Ag at the coherent Cu(111)/bilayer h-BN interface, Γ = 1/0.66 atoms/nm², 1:1 interface supercell, twisted by 0°, BN lattice strained 0.7% and 0.7% by RPBE+D4 (remark: the same calculation in r2SCAN missed its lab check; an idealized interface, with no sites tried inside the BN) => free-surface minus interface segregation energy per solute atom (Rice-Wang, negative = embrittling), with the solute on the Cu fracture surface -0.05 eV
the gas-phase dissociative ionization e⁻ + SiMeBr3 → SiBr3 + CH3⁺ + 2 e⁻ by CCSD(T)//ωB97X-D3(BJ) (remark: not checked against measurements) => thermochemical onset at 0 K 13.66 eV
ferroelectric LiTaO3 (R3c), interstitial As by r2SCAN with HSE06 band edges (remark: a lower state may be missing; an unsure finite-size correction; the host's gap is unsure; the guest may have taken a host atom's site) => trap level E_t − E_v (+5/+3) 2.62 eV, trap depth E_c − E_t (+5/+3) 2.81 eV
fluorosilicate glass (SiOF) with 7% F (modelled as Si36F8O68), one HF molecule by PBE0-D3(BJ) on r2SCAN+rVV10 geometries (remark: not checked against measurements; the glass is a bond-switching model; in some cells the gas only turns or shifts at the saddle) => median permeation activation energy E_P (5 cells, maximum along the most favorable pathway through the glass, measured from the free gas) 0.00 eV, migration barrier from the lowest-energy site to the highest saddle point on the most favorable path through the glass, median across 5 simulation cells 0.36 eV
w-Ga₀.₇₅Sc₀.₂₅N:Al with Al at 33.3% of cation sites, fully relaxed, single Ga₂₀Al₁₆Sc₁₂N₄₈ SQS by r2SCAN+rVV10 => calculated density 4.510 g/cc, effective polar phonon frequency perpendicular to the c axis 579 cm⁻¹, effective polar phonon frequency along the c axis 495 cm⁻¹
Al₀.₇₅Sc₀.₂₅N, layered hexagonal, buckling suppressed by constraint, La dopant on 8.33% of cation sites, fully relaxed, single Al₃₂Sc₁₂La₄N₄₈ SQS by r2SCAN+rVV10 => ECN of Al 4.3, mean interatomic distance from Al to its bonded neighbors 1.972 Å, ECN of La 4.8, mean interatomic distance from La to its bonded neighbors 2.343 Å, ECN of Sc 4.7, mean interatomic distance from Sc to its bonded neighbors 2.120 Å
isolated In atom on a suspended pristine GaSe monolayer, transition-state structure for through-plane migration across the sheet by r2SCAN+rVV10 => sheet distortion energy (E_dist) 3.37 eV
gaseous OEt⁺, singlet, rearranged, cation of: ethoxyl radical by ωB97X-D3(BJ) => shortest C–H interatomic distance 1.088 Å, r(C-C) 1.451 Å, shortest C–O interatomic distance 1.262 Å
amorphous In-Ga oxide (In:Ga = 2:1), In atom (bonded to 6 O at 2.07 to 2.62 Å), defect-free, quenched sample 1 by LAK on r2SCAN geometries (remark: such values missed their lab check, which had only other elements; a learned potential made the glass) => QCC C_Q for In-115 264 MHz
vacuum-separated HfO₂ (100) slab containing 6 cation planes and constructed from the tetragonal structure (space group P42/nmc), bare slab, Miller indices for a 3.6 × 3.6 × 5.2 Å cell by HSE06 on r2SCAN+rVV10 geometries (remark: not checked against measurements; the film left that phase as it relaxed, and what it became depends on the search; the k-mesh can miss a band edge) => E_vac − E_VBM averaged over both surfaces 6.68 eV, average electron affinity (EA) of the top and bottom surfaces 1.36 eV, calculated electronic band gap (counting any surface states) 5.32 eV
CsCl-type PdIn by TASK (remark: not checked against measurements) => ballistic-limit conductance per cross-sectional area, current crossing the (001) plane 0.836 ×10¹⁵ S/m², ballistic-limit conductance per cross-sectional area, current crossing the (110) plane 0.820 ×10¹⁵ S/m², ballistic-limit conductance per cross-sectional area, current crossing the (111) plane 0.852 ×10¹⁵ S/m², mean ballistic G/A, averaged over all planes 0.832 ×10¹⁵ S/m²
hydrolytic cleavage of the germanium–oxygen bond of the GeO₂ model compound GeCl₂(OH)-OGeH₃ by H2O in an aqueous medium, extra explicit H2O: 3, medium: pure water, mechanism: associative by r2SCAN-D4/SMD//B3LYP-D4 (remark: this method missed its lab check) => Gibbs free energy change at 25 °C on going from the separated reactants to transition state 4 (breaking of the Ge-O bond) 27.3 kJ/mol, G(product complex) − G(separated reactants) at 25 °C 10.1 kJ/mol
CH₃N(CH₃)CH₂C(CH₃)(O)O* dissociation to CH₃N(CH₃)CH₂C(CH₃)O* + O* at the (111) surface of copper by harmonic transition-state theory on optB88-vdW//rev-vdW-DF2 (remark: the same calculation in rev-vdW-DF2 missed its lab check on barriers) => log10 of the forward rate constant in s⁻¹ at 200 °C 10.3, log10 of the forward rate constant in s⁻¹ at 300 °C 10.8, log10 of the forward rate constant in s⁻¹ at 400 °C 11.2
α-aluminum(III) oxide, fluorine substitutional on oxygen, defect charge -1, off-center F resembling an interstitial next to a vacancy, scattering by free carriers excluded, 1e20 defects per cm³, mean over crystal directions by r2SCAN + T-matrix and Boltzmann transport (remark: this method missed its lab check on dopants that give free carriers; the defect's scattering is probably a little low) => relative reduction in κ_ph (300 K) 33 %, excess thermal resistivity at 300 K 13 m K/kW
bare Co(0001) slab, reaction Hf(NMe2)4 → C8H23HfN4* + H* (by C-H scission; Hf(NMe2)4 = tetrakis(dimethylamido)hafnium) at a full inhibitor layer of acetic acid (bound by AcOH → C2H3O2* + ½ H2; 6.8 per nm²), supercell area of 1.47 nm² by optB88-vdW//r2SCAN+rVV10 (remark: not checked against measurements; a product has no bond to the surface, and might desorb; the inhibitors move aside, over an unknown barrier) => E(adsorbed products) − E(separated reactants) 0.16 eV
gas-phase reaction MoO2Cl2 → MoO2Cl + Cl by PBE0-D3(BJ) => bond dissociation enthalpy, ΔH_298 411.9 kJ/mol, reaction entropy at 298 K and 1 bar 148 J/(mol K)
non-crystalline In-Ga oxide of metal composition In:Ga = 1:1, Ga atom (with a share of the trapped electrons; neighbours O at 1.86, 1.87 and 1.94 Å; nearest metal In at 2.53 Å; 2.6 Å from the defect) at interstitial H (charge -1; as a hydroxyl; nearest metals Ga at 2.6 Å, In at 2.6 Å, In at 2.6 Å, In at 2.7 Å and In at 3.2 Å) by HSE06 ΔSCF on r2SCAN geometries (remark: not checked against measurements; a learned potential made the glass; it may ionize in a larger cell; metals trap two of the electrons, and in HSE06 such forms are almost never as stable as charge +1; without the cell's charged background, about 0.2 eV higher per unit of positive charge) => Ga 2p core-level binding energy shift relative to the Ga average in the defect-free film -0.74 eV
loss of H⁻ from HOCH₂CH₂OH on gas-phase electron attachment to leave neutral HOCHCH₂OH, parent molecule: ethylene glycol by r2SCAN-D4//ωB97X-D3(BJ) (remark: not checked against measurements) => thermochemical onset at 0 K 3.06 eV
4H-carborundum, selenium substitutional on carbon, polytype 4H, site C_h, charge state 0, N_def = 1E20 cm^-3 by PBEsol (partly with r2SCAN force constants) + T-matrix and Boltzmann transport (remark: the same calculation in r2SCAN missed its lab check; from a small supercell, whose images affect the defect strongly) => mean inverse phonon lifetime at 2 THz from the defect mass difference alone 0.56 ns⁻¹, mean inverse phonon lifetime at 3 THz from the defect mass difference alone 3.7 ns⁻¹, mean inverse phonon lifetime at 4 THz from the defect mass difference alone 19 ns⁻¹, mean inverse phonon lifetime at 6 THz from the defect mass difference alone 270 ns⁻¹, mean inverse phonon lifetime at 8 THz from the defect mass difference alone 85 ns⁻¹, mean inverse phonon lifetime at 12 THz from the defect mass difference alone 69 ns⁻¹
adlayer of Cp on Si-terminated TaSi₂(101̄2), A = 2.04 nm² by rev-vdW-DF2 (remark: a forced packing, past saturation) => WF at 5.9 per nm² 3.96 eV, mean Bader partial charge summed over each adsorbate, at 5.9 adsorbates per square nanometer -0.69 e
bare Mo(110) slab, reaction MoO2Cl2 → MoOCl2* + O* at a full inhibitor layer of acetic acid (bound by AcOH → C2H3O* + O* + ½ H2; 3.9 per nm²), 1.54 nm² supercell, gas pressure 10 Pa by transition-state theory on optB88-vdW//r2SCAN+rVV10 (remark: not checked against measurements; its electronic state is in doubt; with estimated vibrations) => Arrhenius parameter E_a for the rate constant from the adsorbed state at 400 °C 0.13 eV, log10 of the rate constant from the adsorbed state in s⁻¹ at 400 °C 12.3, log10 k_r (reverse reaction, k_r in s⁻¹) at 400 °C 8.7, log10 of the forward rate per site in s⁻¹ at 400 °C, ignoring the reverse reaction 4.2
amorphous TiSi2O6, reaction Ti-O + H2O → Ti-OH + H-O of one molecule with one Ti-O bond, at one 1.79 Å bond picked as typical, with the attacked Ti bonded to 4 O, and the leaving O to 1 Si and 1 Ti at an angle of 165° to the bond, at the transition state by r2SCAN+rVV10 (remark: a learned potential made the glass; other bonds change too; the attacked bond doesn't fully break) => imaginary frequency (rest of the glass fixed) 207 cm⁻¹, distance between the attacked Ti and the leaving O 2.13 Å, interatomic distance from the attacked Ti center to the O of the reacting molecule 1.84 Å, r(O_mol···H_transferred) 1.78 Å, r(leaving O···transferred H) 1.00 Å
bimolecular oxidative-addition reaction between Rh(CH₂CHCH₂)(CO)(g) and SiH₄(g) producing RhH(CH₂CHCH₂)(SiH₃)(CO)(g) by PW6B95-D3(BJ)//ωB97X-D3(BJ) (remark: the same calculation in ωB97M-V missed its lab check on transition metals' reaction enthalpies; the bond is only partly broken in the product) => H(products) − H(reactants) at 298 K -123.1 kJ/mol
Si-Ge bond breaking by F⁻(aq) in SiGe modeled as a SiHF₂-GeH₃ cluster, microsolvated by 3 extra waters, 1 mol/L etchant, associative route by r2SCAN-D4/SMD//B3LYP-D4 (remark: this method missed its lab check; in ωB97M-V/SMD it lies below a neighboring minimum, so is no barrier from that side) => free energy of the second transition state (formation of the Si–O bond) relative to the isolated reactants at 25 °C 15.5 kJ/mol, Gibbs free energy change at 25 °C from the separated reactants to transition state 4 (in which 2 H transfers occur) -5.3 kJ/mol
W (wolfram) (Im3̄m), free-standing 1.12 nm thick (110) film, 5 ML thick by r2SCAN => relaxed interlayer spacing d_1,2 (layers numbered from the top) 2.160 Å, relaxed interlayer spacing d_2,3 (layers numbered from the top) 2.249 Å, relaxed interlayer spacing d_3,4 (layers numbered from the top) 2.249 Å
Cu2O (Pn-3m), N on O's site, in its lowest form at each charge by HSE06 (remark: the supercell may bias an open shell's anisotropy; not checked against measurements) => lowest principal elastic dipole moment at charge 0 (positive sign: defect expands the lattice) -2.3 eV, median of the three elastic dipole tensor eigenvalues for the defect with charge 0 (positive when the crystal tends to expand) -0.7 eV, P_1 in the 0 charge state (elastic dipole principal values ordered P_1 ≥ P_2 ≥ P_3, positive for dilatation of the crystal) -0.6 eV
amorphous mixed oxide of indium, gallium and zinc in the atomic proportions 10:1:1, O atom (neighbours In at 2.07 Å (which has 5 O), In at 2.10 Å (6 O), In at 2.16 Å (6 O)), defect-free, melt-quenched sample 2, broadened by 1 eV, energy scale aligned to the experimental peak of ZnO by r2SCAN with half a core hole (remark: such values missed their lab check; a learned potential made the glass) => O K-edge XANES onset energy at σ = 0.25 Mb 531.15 eV, O K-edge absorption centroid position in the 528–548 eV window 538.05 eV, O K-edge NEXAFS peak position (1st of 3) 533.7 eV, absorption peak position E_peak at the O K edge (peak 2 of 3) 536.0 eV, O K-edge absorption peak energy (3rd of 3 peaks) 539.4 eV
two-atom system of uncharged Se and Xe in free space, most stable electronic state found by scalar-relativistic r2SCAN => HOMO eigenvalue at an interatomic distance of 3.5 Å -5.84 eV
Ru(0001) surface with a 1/4 ML p(2×2) oxygen adlayer in hcp hollow sites, Cl atom (in ClGa; bonded to Ga) of reacted GaCl3 (split into ClGa (on Ru) and 2 × Cl (on Ru)), areal coverage of 0.99 per square nanometer by PBEsol ΔSCF on r2SCAN+rVV10 geometries (remark: its lab check passed, but had no case like this; other products may be lower) => Cl 2p3/2 binding energy (referenced to the Fermi level, calibrated to one measured line) 198.49 eV
bcc W(110) / 7 atomic planes of N-terminated rock-salt TiN(111) / fcc Cu(111) junction, lowest layer named first, shared in-plane supercell holding 10:9:12 surface cells, peak strain 2.2%, angle between close-packed rows across the lower interface 0°, across the upper 29° by r2SCAN (remark: an idealized interface) => net Bader charge per unit area of the lower W 10.9 e/nm², TiN net Bader charge per unit interface area -15.3 e/nm², Bader charge transfer per unit area, top Cu (positive when this Cu donates electrons) 4.4 e/nm²
the gas-phase dissociative electron attachment e⁻ + HfCl2(NH3) → HfCl2⁻ + NH3 by B2GP-PLYP-D3(BJ)//ωB97X-D3(BJ) (remark: not checked against measurements) => thermochemical onset at 0 K -0.52 eV
AlN(101̄0) slab with 9.7 HCl per nm² adsorbed on its originally bare surface, cell area 0.93 nm² by r2SCAN+rVV10 (remark: a rebuilt layer, which a real surface needn't reach; from a provisional projection) => average ICOHP of the H-N bonds for added H coordinated to 1 N -8.78 eV, mean H-N bond order (ICOBI) for added H bonded to 1 N 0.83